First-principles data

PBEsol gives Ni₄AuAl₃ (P4/mmm, #123) (remark: without LO-TO splitting) a highest optical phonon frequency at Γ of 361 cm^-1.
PBEsol+DMFT predicts that ZrMoW₂N₂ (Amm2, #38) has a largest lasting magnetic moment of any d shell in the paramagnetic regime of 0.099 μ_B, a maximum instantaneous local moment of a d shell of 1.754 μ_B and a mass enhancement m*/m of 1.035.